Relaxed structures from a DFT study of these cases:
- W on Ga's site with added H near the interface of amorphous Al2O3 on β-Ga2O3(-201)
- W on Ga's site near the interface of amorphous Al2O3 on β-Ga2O3(-201)

They can include metastable forms and reference structures, such as a clean host or a free molecule. Learned potentials proposed many of the starting structures, and made any amorphous part.

A periodic cell (Al48Ga59O162W, charge +2, net moment 1 μB), relaxed in HSE06:
270
Lattice="10.5862 0 0 0.3246 10.5813 0 0 0 25.3893" pbc="T T T"
Al 0.476 9.932 0.016
Ga 5.988 8.688 0.114
Ga 3.686 6.664 0.196
Ga 7.841 0.15 0.418
Ga 9.889 2.25 0.354
Ga 1.698 4.236 0.44
O 3.385 4.863 0.801
O 5.458 6.949 0.758
O 7.62 9.081 1.023
O 0.997 2.67 1.075
O 0.415 5.522 1.058
O 8.413 6.142 1.145
O 4.777 9.954 1.092
O 9.603 0.468 1.169
O 3.895 1.91 1.23
O 6.217 4.021 1.153
O 6.665 1.439 1.254
O 2.627 7.693 1.272
O 10.502 8.493 1.297
O 1.859 10.427 1.302
O 8.825 3.383 1.404
Ga 6.462 5.89 1.992
Ga 4.351 3.766 2.062
Ga 3.229 9.277 2.139
Ga 2.091 1.6 2.217
Ga 1.054 7.186 2.218
Ga 8.706 8.023 2.167
Ga 5.082 0.793 2.398
Ga 7.281 2.903 2.467
Ga 9.391 4.949 2.451
Ga 10.858 10.108 2.61
O 2.775 3.216 3.139
O 4.95 5.313 3.102
O 7.13 7.36 3.13
O 9.909 6.714 3.243
O 3.332 0.384 3.282
O 5.52 2.52 3.322
O 7.684 4.636 3.346
O 2.082 6.038 3.42
O 4.296 8.192 3.411
O 1.501 8.831 3.388
O 9.273 9.447 3.438
O 0.638 1.076 3.47
O 6.463 10.258 3.503
O 8.332 1.77 3.595
O 10.529 3.937 3.559
Ga 3.796 6.496 3.924
Ga 1.67 4.36 4.039
Ga 6 8.534 3.983
Ga 7.808 0.101 4.126
Ga 10.021 2.268 4.115
Ga 3.222 0.505 5.129
Ga 9.786 6.871 5.104
Ga 5.411 2.624 5.17
Ga 7.592 4.753 5.186
Ga 1.411 8.941 5.216
O 4.912 0.947 5.721
O 9.286 5.208 5.726
O 0.87 7.277 5.739
O 3.085 9.428 5.749
O 7.095 3.077 5.751
O 3.698 6.589 5.847
O 2.098 1.701 5.947
O 4.266 3.812 5.939
O 1.525 4.479 5.914
O 8.643 8.035 5.944
O 5.884 8.69 5.883
O 7.71 0.244 5.976
O 9.898 2.383 5.974
O 6.449 5.938 5.953
O 10.833 10.145 5.982
Ga 0.531 1.134 6.935
Ga 2.713 3.231 6.932
Ga 4.886 5.358 6.905
Ga 1.931 6.217 6.921
Ga 7.085 7.475 6.926
Ga 4.13 8.333 6.904
Ga 9.254 9.582 6.942
Ga 6.277 10.464 6.949
Ga 8.134 2.016 6.984
Ga 10.318 4.136 6.955
O 2.559 7.766 7.94
O 9.341 0.77 7.977
O 6.58 1.421 7.995
O 0.949 2.898 7.961
O 8.762 3.559 8
O 3.142 5.001 7.953
O 0.381 5.65 7.992
O 5.295 7.108 7.963
O 7.474 9.212 7.965
O 4.743 9.863 7.988
O 1.568 0.09 8.201
O 3.743 2.183 8.222
O 5.91 4.314 8.226
O 8.097 6.426 8.232
O 10.278 8.53 8.21
Ga 3.271 0.492 8.74
Ga 9.804 6.845 8.744
Ga 1.4 8.978 8.662
Ga 5.44 2.623 8.761
Ga 7.608 4.746 8.777
Ga 9.218 0.896 9.815
Ga 0.818 3.015 9.799
Ga 3.062 5.061 9.793
Ga 5.225 7.193 9.801
Ga 7.356 9.345 9.807
O 0.319 1.352 10.387
O 2.51 3.428 10.397
O 4.702 5.561 10.441
O 6.865 7.683 10.433
O 9.043 9.797 10.376
O 1.341 9.123 10.55
O 3.149 0.562 10.636
O 8.077 2.082 10.633
O 5.328 2.729 10.642
O 10.233 4.183 10.609
O 1.911 6.268 10.607
O 9.727 6.984 10.64
O 6.218 10.542 10.613
O 7.508 4.878 10.665
O 3.999 8.338 10.686
Ga 1.351 0.311 11.608
Ga 6.531 1.504 11.629
Ga 3.572 2.376 11.635
Ga 8.687 3.614 11.646
Ga 0.243 5.683 11.606
Ga 10.017 8.752 11.635
Ga 5.745 4.496 11.689
Ga 7.9 6.607 11.699
W 2.411 7.856 11.716
Ga 4.714 10.022 11.662
O 2.009 1.806 12.618
O 4.169 3.913 12.631
O 0.831 7.563 12.587
O 10.705 10.267 12.568
O 4.744 1.123 12.709
O 6.966 3.275 12.715
O 9.164 5.423 12.746
O 6.341 6.048 12.703
O 8.532 8.156 12.656
O 2.839 9.558 12.746
O 7.555 0.419 12.831
O 1.318 4.694 12.82
O 5.693 8.892 12.84
O 9.751 2.563 12.856
O 3.518 6.786 12.968
Ga 9.248 0.878 13.367
Ga 0.856 3.006 13.363
Ga 3.01 5.067 13.435
Ga 7.384 9.342 13.436
Ga 5.223 7.255 13.516
Al 4.676 1.158 14.521
Al 6.907 3.357 14.517
Al 9.148 5.524 14.567
Al 2.743 9.675 14.571
O 6.303 1.738 14.944
O 8.562 3.886 15.033
O 4.434 10.113 14.954
O 1.271 0.302 15.118
O 9.095 0.997 15.198
O 0.88 3.058 15.233
O 5.683 4.501 15.189
O 2.903 4.96 15.224
O 0.208 5.868 15.175
O 3.556 2.273 15.342
O 8.004 6.667 15.314
O 5.348 7.365 15.346
O 7.269 9.489 15.273
O 2.228 8.26 15.444
O 9.977 8.734 15.634
Al 0.66 7.499 15.683
Al 6.433 6.034 15.903
Al 1.891 1.709 16.001
Al 7.254 0.707 16.147
Al 4.099 3.854 16.084
Al 9.532 2.734 16.241
Al 1.287 4.674 16.206
Al 5.519 9.08 16.219
Al 10.475 10.409 16.267
Al 8.363 8.34 16.467
O 5.625 0.21 17.021
O 7.887 2.322 17.004
O 0.084 1.478 17.099
O 10.397 4.112 17.189
O 1.223 7.03 17.334
O 8.674 10.29 17.282
O 2.601 4.135 17.391
O 6.84 5.25 17.41
O 6.719 8.149 17.376
O 4.006 9.157 17.374
Al 2.371 8.458 17.476
O 1.051 9.67 17.517
O 2.604 1.135 17.571
O 5.047 3.501 17.66
O 9.16 7.171 17.733
Al 4.112 0.253 17.94
Al 6.916 3.4 18.093
Al 1.05 0.629 18.341
Al 8.094 5.911 18.4
Al 3.756 4.119 18.71
Al 10.675 7.367 18.708
Al 7.784 0.539 18.879
Al 10.168 4.094 18.926
O 8.413 4.243 18.978
O 6.616 1.917 19.165
Al 6.645 8.29 19.153
O 2.292 8.059 19.406
O 4.141 5.572 19.633
O 10.66 5.74 19.563
O 4.381 0.481 19.686
O 7.576 9.632 19.746
O 0.463 2.872 19.836
O 7.45 6.801 19.761
O 4.978 8.359 19.753
O 9.161 0.705 19.9
O 10.346 8.598 19.914
O 1.181 0.241 19.981
O 3.466 2.955 19.998
Al 3.666 7.206 20.106
Al 5.214 2.091 20.3
Al 1.927 3.072 20.83
Al 1.262 9.175 20.818
Al 4.43 9.736 20.798
Al 10.52 1.293 20.948
Al 9.075 9.614 20.906
O 5.805 3.734 20.958
Al 5.013 5.3 21.341
Al 0.31 5.809 21.32
Al 7.971 6.49 21.434
O 1.646 4.655 21.668
O 2.918 9.422 21.738
O 9.23 5.232 21.84
O 4.089 6.867 21.783
O 0.957 7.324 21.93
O 8.671 8.024 21.916
O 10.608 10.236 21.917
O 5.425 1.49 21.98
O 1.551 1.843 21.97
O 6.391 6.235 22.098
O 5.532 9.342 22.105
O 9.488 2.21 22.246
O 8.157 10.54 22.332
Al 6.171 0.079 22.761
Al 5.609 3.146 22.773
O 4.276 4.402 22.75
Al 5.485 7.655 22.828
Al 8.888 3.733 22.918
Al 9.262 0.654 23.24
Al 2.64 4.755 23.168
O 7.192 3.702 23.494
Al 3.119 9.415 23.541
Al 1.74 1.723 23.691
Al 1.004 7.383 23.68
Al 8.641 8.303 23.668
O 6.931 7.981 23.974
O 3.065 0.535 24.085
O 2.058 3.411 24.151
O 2.202 6.144 24.185
O 9.895 7.046 24.199
O 4.27 8.157 24.172
O 1.538 8.958 24.231
O 0.242 1.026 24.358
O 5.276 2.422 24.408
O 9.758 4.16 24.406
O 9.428 9.729 24.401
O 6.211 10.506 24.508
O 8.271 1.671 24.674
Al 4.497 0.973 25.138
Al 6.826 2.876 25.147
Al 9.611 5.677 25.278

A periodic cell (Al48Ga59O162W, charge +2, net moment 1 μB), relaxed in HSE06:
270
Lattice="10.5862 0 0 0.3246 10.5813 0 0 0 25.3893" pbc="T T T"
Al 0.463 9.944 0.015
Ga 5.974 8.69 0.111
Ga 3.677 6.665 0.201
Ga 9.879 2.263 0.341
Ga 7.835 0.15 0.413
Ga 1.687 4.242 0.426
O 3.371 4.865 0.819
O 5.445 6.953 0.776
O 7.603 9.088 1.035
O 0.986 2.682 1.083
O 0.397 5.523 1.07
O 4.766 9.956 1.104
O 9.594 0.475 1.173
O 3.885 1.913 1.234
O 6.211 4.02 1.154
O 8.394 6.14 1.163
O 6.654 1.435 1.263
O 2.619 7.69 1.291
O 10.487 8.498 1.313
O 1.848 10.433 1.315
O 8.827 3.385 1.424
Ga 6.456 5.892 1.996
Ga 4.341 3.766 2.065
Ga 3.219 9.283 2.14
Ga 2.078 1.607 2.218
Ga 1.038 7.188 2.223
Ga 8.692 8.031 2.172
Ga 5.074 0.796 2.396
Ga 7.273 2.904 2.463
Ga 9.384 4.95 2.462
Ga 10.844 10.115 2.611
O 4.942 5.315 3.113
O 7.121 7.365 3.147
O 2.768 3.213 3.16
O 3.319 0.391 3.292
O 5.51 2.526 3.328
O 9.897 6.719 3.258
O 7.674 4.639 3.356
O 2.065 6.045 3.441
O 4.279 8.203 3.431
O 1.486 8.837 3.399
O 0.626 1.078 3.487
O 9.262 9.454 3.457
O 6.446 10.269 3.522
O 8.316 1.781 3.613
O 10.517 3.945 3.585
Ga 3.785 6.501 3.921
Ga 1.661 4.362 4.045
Ga 5.988 8.542 3.988
Ga 7.794 0.109 4.134
Ga 10.007 2.272 4.124
Ga 3.203 0.516 5.134
Ga 9.77 6.884 5.114
Ga 5.394 2.636 5.172
Ga 7.581 4.763 5.189
Ga 1.391 8.956 5.218
O 4.889 0.965 5.738
O 9.27 5.224 5.749
O 7.073 3.094 5.769
O 0.85 7.297 5.766
O 3.06 9.444 5.776
O 1.511 4.489 5.93
O 3.683 6.6 5.857
O 5.87 8.704 5.895
O 7.693 0.259 5.989
O 2.082 1.702 5.98
O 9.881 2.393 5.989
O 4.25 3.821 5.956
O 6.44 5.949 5.965
O 8.632 8.047 5.966
O 10.823 10.148 6.022
Ga 2.696 3.241 6.947
Ga 4.876 5.369 6.908
Ga 1.92 6.223 6.918
Ga 7.073 7.487 6.936
Ga 4.122 8.344 6.903
Ga 0.507 1.15 6.959
Ga 8.114 2.031 6.993
Ga 10.303 4.15 6.968
Ga 9.229 9.598 6.961
Ga 6.258 10.482 6.958
O 9.32 0.787 7.997
O 6.559 1.44 8.01
O 0.927 2.915 7.985
O 8.748 3.573 8.017
O 3.123 5.021 7.967
O 0.376 5.665 8.023
O 5.289 7.123 7.964
O 2.556 7.762 7.97
O 7.457 9.234 7.984
O 4.722 9.877 8.002
O 1.539 0.099 8.247
O 3.722 2.206 8.245
O 5.888 4.337 8.247
O 10.251 8.542 8.248
O 8.083 6.44 8.253
Ga 1.38 8.978 8.627
Ga 3.253 0.511 8.751
Ga 5.421 2.644 8.777
Ga 7.591 4.758 8.789
Ga 9.787 6.849 8.776
Ga 9.189 0.93 9.833
Ga 0.78 3.062 9.823
Ga 3.032 5.099 9.799
Ga 5.228 7.219 9.796
Ga 7.339 9.388 9.825
O 0.301 1.376 10.395
O 2.474 3.48 10.418
O 6.862 7.716 10.439
O 9.032 9.826 10.401
O 4.658 5.613 10.46
O 5.872 0.011 10.623
O 3.109 0.606 10.642
O 8.04 2.119 10.632
O 10.206 4.235 10.638
O 1.338 9.02 10.585
O 5.294 2.78 10.661
O 7.477 4.907 10.677
O 1.879 6.305 10.713
O 9.717 7.016 10.675
O 4.035 8.389 10.693
Ga 1.353 0.394 11.631
Ga 6.506 1.548 11.658
Ga 3.548 2.442 11.661
Ga 8.654 3.641 11.662
Ga 5.716 4.527 11.702
Ga 0.183 5.715 11.716
Ga 7.87 6.633 11.712
W 2.446 7.88 11.665
Ga 9.989 8.758 11.658
Ga 4.7 10.073 11.681
O 2 1.853 12.643
O 10.727 10.279 12.559
O 4.732 1.192 12.724
O 6.935 3.308 12.742
O 4.129 3.993 12.652
O 6.298 6.083 12.69
O 8.51 8.174 12.677
O 2.894 9.607 12.687
O 7.547 0.439 12.822
O 9.73 2.566 12.817
O 9.11 5.436 12.778
O 0.733 7.539 12.796
O 5.687 8.918 12.838
O 1.304 4.694 12.85
O 3.448 6.88 12.968
Ga 9.239 0.892 13.361
Ga 0.81 3.02 13.418
Ga 2.963 5.104 13.504
Ga 5.215 7.287 13.519
Ga 7.368 9.373 13.451
Al 2.79 9.768 14.492
Al 4.667 1.234 14.551
Al 6.894 3.399 14.561
Al 9.13 5.521 14.619
Al 0.563 7.664 14.672
O 4.453 10.169 14.925
O 6.3 1.772 14.983
O 1.288 0.299 15.115
O 8.559 3.894 15.055
O 0.188 5.989 15.102
O 9.087 0.985 15.18
O 0.743 2.958 15.231
O 5.673 4.555 15.218
O 2.167 8.264 15.181
O 2.894 5.084 15.286
O 7.998 6.699 15.312
O 5.325 7.385 15.336
O 7.255 9.505 15.272
O 3.523 2.341 15.358
O 9.973 8.78 15.406
Al 1.844 1.743 16.027
Al 6.439 6.09 15.963
Al 7.293 0.71 16.14
Al 4.071 3.913 16.137
Al 9.637 2.769 16.229
Al 5.559 9.08 16.198
Al 10.472 10.384 16.207
Al 1.357 5.169 16.479
Al 8.447 8.315 16.459
O 5.622 0.161 17.043
O 7.959 2.304 17.022
Al 2.33 8.34 17.025
O 0.103 1.409 17.117
O 10.479 4.198 17.195
O 8.71 10.233 17.244
O 1.471 6.81 17.329
O 6.738 8.093 17.347
O 3.944 9.081 17.253
O 2.661 4.2 17.436
O 6.941 5.257 17.41
O 1.034 9.511 17.438
O 2.595 1.059 17.545
O 5.095 3.536 17.675
O 9.298 7.2 17.708
Al 4.084 0.168 17.929
Al 6.978 3.411 18.102
Al 1.065 0.468 18.301
Al 8.218 5.941 18.388
Al 3.814 4.127 18.747
Al 0.313 7.409 18.711
Al 7.786 0.522 18.861
Al 10.215 4.1 18.933
O 8.466 4.246 18.983
Al 6.622 8.261 19.135
O 6.628 1.909 19.153
O 10.688 5.745 19.561
O 2.109 7.918 19.578
O 4.369 0.451 19.667
O 4.167 5.576 19.667
O 7.48 6.801 19.733
O 4.916 8.349 19.708
O 7.547 9.62 19.717
O 0.469 2.863 19.849
O 9.149 0.681 19.897
O 10.306 8.587 19.92
O 1.167 0.177 19.958
O 3.481 2.938 20
Al 3.602 7.188 20.127
Al 5.218 2.071 20.282
Al 1.936 3.063 20.824
Al 1.234 9.109 20.842
Al 4.414 9.719 20.798
Al 10.528 1.27 20.92
Al 9.065 9.594 20.885
O 5.805 3.723 20.957
Al 5.025 5.303 21.343
Al 0.318 5.814 21.315
Al 7.984 6.489 21.411
O 1.658 4.654 21.665
O 9.237 5.23 21.841
O 4.089 6.866 21.802
O 2.913 9.417 21.755
O 8.654 8.023 21.924
O 10.602 10.233 21.922
O 5.414 1.475 21.97
O 1.561 1.821 21.955
O 0.915 7.318 21.988
O 6.402 6.24 22.081
O 5.538 9.322 22.085
O 9.492 2.204 22.241
O 8.147 10.533 22.328
Al 6.162 0.067 22.75
Al 5.605 3.136 22.756
O 4.284 4.404 22.757
Al 5.482 7.648 22.825
Al 8.887 3.728 22.905
Al 9.26 0.645 23.218
Al 2.645 4.757 23.163
O 7.188 3.696 23.486
Al 3.104 9.408 23.549
Al 1.733 1.719 23.677
Al 0.981 7.372 23.722
Al 8.627 8.301 23.669
O 6.919 7.974 23.985
O 3.051 0.529 24.094
O 2.054 3.408 24.145
O 2.192 6.13 24.21
O 9.868 7.045 24.233
O 4.266 8.157 24.185
O 1.528 8.95 24.258
O 0.236 1.029 24.361
O 5.267 2.419 24.402
O 9.742 4.146 24.418
O 9.414 9.731 24.407
O 6.194 10.501 24.503
O 8.259 1.676 24.682
Al 4.485 0.975 25.132
Al 6.815 2.876 25.134
Al 9.584 5.665 25.29

A periodic cell (Al48Ga59O162W, charge +1, net moment 2 μB), relaxed in HSE06:
270
Lattice="10.5862 0 0 0.3246 10.5813 0 0 0 25.3893" pbc="T T T"
Al 0.462 9.945 0.021
Ga 5.971 8.693 0.114
Ga 3.674 6.668 0.209
Ga 9.876 2.264 0.345
Ga 7.834 0.154 0.418
Ga 1.685 4.245 0.431
O 3.371 4.866 0.817
O 5.445 6.954 0.774
O 7.604 9.089 1.03
O 0.985 2.682 1.079
O 0.396 5.525 1.068
O 4.763 9.961 1.103
O 9.593 0.477 1.173
O 3.883 1.917 1.236
O 6.208 4.024 1.155
O 8.392 6.142 1.163
O 6.652 1.44 1.261
O 2.614 7.697 1.29
O 10.487 8.502 1.313
O 1.847 10.436 1.316
O 8.821 3.391 1.418
Ga 6.453 5.897 2.004
Ga 4.339 3.771 2.072
Ga 2.076 1.611 2.223
Ga 1.038 7.196 2.235
Ga 8.69 8.036 2.176
Ga 3.216 9.286 2.151
Ga 5.069 0.802 2.405
Ga 7.27 2.909 2.469
Ga 9.381 4.956 2.468
Ga 10.843 10.119 2.618
O 4.937 5.322 3.113
O 7.117 7.372 3.143
O 2.763 3.222 3.155
O 3.317 0.396 3.294
O 5.507 2.533 3.329
O 9.895 6.725 3.258
O 7.67 4.645 3.356
O 2.069 6.045 3.434
O 4.283 8.201 3.422
O 1.484 8.842 3.404
O 9.257 9.461 3.449
O 0.623 1.087 3.481
O 6.45 10.269 3.512
O 8.319 1.781 3.604
O 10.519 3.945 3.575
Ga 3.784 6.507 3.939
Ga 5.987 8.546 3.999
Ga 7.792 0.114 4.141
Ga 10.007 2.277 4.133
Ga 1.659 4.368 4.055
Ga 3.203 0.524 5.144
Ga 9.765 6.89 5.121
Ga 5.39 2.65 5.18
Ga 7.574 4.772 5.197
Ga 1.389 8.962 5.233
O 4.896 0.97 5.721
O 9.271 5.222 5.733
O 0.853 7.295 5.749
O 7.077 3.095 5.756
O 3.067 9.444 5.759
O 1.508 4.495 5.929
O 3.677 6.61 5.86
O 5.87 8.712 5.892
O 7.693 0.265 5.989
O 2.078 1.716 5.97
O 9.881 2.399 5.989
O 4.243 3.838 5.95
O 6.429 5.96 5.955
O 8.623 8.057 5.955
O 10.812 10.164 6.002
Ga 4.869 5.385 6.923
Ga 1.912 6.239 6.936
Ga 7.065 7.496 6.944
Ga 4.112 8.357 6.925
Ga 0.509 1.152 6.967
Ga 8.114 2.037 7
Ga 2.692 3.253 6.956
Ga 10.3 4.155 6.975
Ga 9.233 9.6 6.969
Ga 6.26 10.491 6.961
O 9.32 0.792 7.997
O 6.555 1.453 7.999
O 0.926 2.92 7.987
O 8.741 3.582 8.008
O 3.119 5.031 7.972
O 0.364 5.672 8.008
O 5.287 7.132 7.967
O 2.536 7.785 7.961
O 7.46 9.241 7.982
O 4.72 9.9 7.976
O 1.546 0.097 8.225
O 3.727 2.207 8.226
O 5.892 4.337 8.231
O 8.087 6.436 8.226
O 10.261 8.54 8.229
Ga 1.378 8.991 8.701
Ga 3.251 0.517 8.757
Ga 5.418 2.651 8.782
Ga 7.586 4.766 8.794
Ga 9.783 6.856 8.781
Ga 9.194 0.929 9.842
Ga 0.791 3.062 9.834
Ga 3.027 5.115 9.817
Ga 5.214 7.253 9.818
Ga 7.354 9.38 9.835
O 0.304 1.379 10.393
O 2.489 3.476 10.41
O 6.885 7.701 10.419
O 9.039 9.828 10.404
O 4.67 5.616 10.451
O 5.887 0.014 10.611
O 3.119 0.632 10.633
O 8.043 2.12 10.633
O 10.214 4.233 10.641
O 4.074 8.462 10.619
O 1.257 9.092 10.6
O 5.3 2.782 10.656
O 7.482 4.899 10.67
O 1.85 6.297 10.686
O 9.696 6.997 10.662
Ga 1.348 0.353 11.617
Ga 4.696 10.027 11.63
Ga 6.501 1.544 11.655
Ga 3.547 2.424 11.66
Ga 8.661 3.646 11.66
Ga 5.715 4.532 11.702
Ga 0.201 5.726 11.716
Ga 7.894 6.638 11.701
W 2.436 7.86 11.693
Ga 10.037 8.76 11.656
O 1.993 1.835 12.637
O 10.722 10.296 12.597
O 4.738 1.18 12.715
O 6.935 3.303 12.74
O 4.136 3.974 12.656
O 6.339 6.07 12.692
O 8.518 8.186 12.661
O 2.892 9.617 12.681
O 7.541 0.452 12.835
O 9.726 2.58 12.83
O 9.117 5.421 12.779
O 0.654 7.522 12.805
O 5.696 8.921 12.841
O 1.314 4.691 12.859
O 3.508 6.833 13.002
Ga 9.235 0.904 13.362
Ga 0.821 3.014 13.408
Ga 7.376 9.373 13.436
Ga 2.98 5.113 13.504
Ga 5.232 7.277 13.496
Al 4.669 1.22 14.531
Al 6.889 3.389 14.549
Al 2.79 9.756 14.471
Al 9.135 5.503 14.613
Al 0.547 7.649 14.646
O 4.45 10.162 14.933
O 6.297 1.765 14.993
O 1.291 0.273 15.136
O 8.55 3.882 15.068
O 0.186 5.975 15.12
O 9.088 0.986 15.19
O 0.741 2.932 15.228
O 5.671 4.541 15.22
O 2.156 8.253 15.164
O 2.886 5.052 15.295
O 8.01 6.685 15.32
O 5.347 7.38 15.328
O 7.264 9.501 15.267
O 3.527 2.321 15.363
O 9.975 8.77 15.413
Al 6.442 6.076 15.948
Al 1.849 1.728 16.024
Al 7.3 0.693 16.131
Al 4.068 3.897 16.135
Al 9.64 2.747 16.224
Al 5.566 9.067 16.183
Al 10.484 10.371 16.197
Al 1.36 5.159 16.474
Al 8.452 8.307 16.452
O 7.965 2.282 17.046
Al 2.332 8.327 16.989
O 5.631 0.142 17.053
O 0.107 1.391 17.125
O 10.482 4.181 17.195
O 8.714 10.222 17.246
O 1.489 6.798 17.34
O 6.748 8.09 17.349
O 3.945 9.062 17.251
O 2.656 4.184 17.449
O 6.936 5.253 17.409
O 1.036 9.485 17.447
O 2.6 1.043 17.549
O 5.095 3.528 17.681
O 9.304 7.197 17.713
Al 4.087 0.149 17.922
Al 6.978 3.408 18.099
Al 1.072 0.446 18.296
Al 8.213 5.944 18.381
Al 3.814 4.122 18.748
Al 0.322 7.414 18.706
Al 7.787 0.529 18.845
Al 10.215 4.101 18.929
O 8.465 4.251 18.985
Al 6.625 8.267 19.128
O 6.626 1.912 19.163
O 10.693 5.745 19.562
O 2.104 7.91 19.608
O 4.367 0.446 19.666
O 4.169 5.571 19.673
O 7.479 6.803 19.732
O 4.918 8.346 19.71
O 7.545 9.626 19.716
O 9.142 0.683 19.9
O 0.462 2.869 19.859
O 10.304 8.586 19.924
O 1.163 0.175 19.959
O 3.481 2.937 20.009
Al 3.604 7.184 20.127
Al 5.215 2.068 20.282
Al 1.933 3.065 20.826
Al 1.231 9.107 20.846
Al 4.411 9.716 20.797
Al 10.524 1.272 20.915
Al 9.061 9.6 20.878
O 5.805 3.721 20.967
Al 5.026 5.302 21.347
Al 0.318 5.816 21.313
Al 7.983 6.493 21.407
O 1.658 4.657 21.669
O 9.235 5.233 21.841
O 4.09 6.866 21.805
O 2.912 9.422 21.761
O 8.649 8.027 21.924
O 10.599 10.236 21.923
O 5.408 1.474 21.973
O 1.561 1.823 21.959
O 0.907 7.318 21.997
O 6.403 6.241 22.082
O 5.538 9.322 22.085
O 9.489 2.206 22.243
O 8.144 10.535 22.331
Al 6.159 0.067 22.751
Al 5.603 3.135 22.76
O 4.284 4.407 22.764
Al 5.482 7.649 22.826
Al 8.885 3.731 22.905
Al 9.26 0.646 23.219
Al 2.644 4.761 23.167
O 7.186 3.696 23.49
Al 3.102 9.411 23.553
Al 1.731 1.722 23.68
Al 0.976 7.373 23.729
Al 8.625 8.304 23.669
O 6.917 7.976 23.986
O 3.049 0.533 24.099
O 2.052 3.411 24.147
O 2.191 6.134 24.212
O 9.863 7.048 24.237
O 4.264 8.161 24.186
O 1.526 8.953 24.261
O 0.234 1.03 24.362
O 5.266 2.418 24.405
O 9.741 4.151 24.415
O 9.415 9.732 24.407
O 6.19 10.501 24.503
O 8.258 1.676 24.682
Al 4.484 0.974 25.14
Al 6.813 2.877 25.141
Al 9.581 5.666 25.294
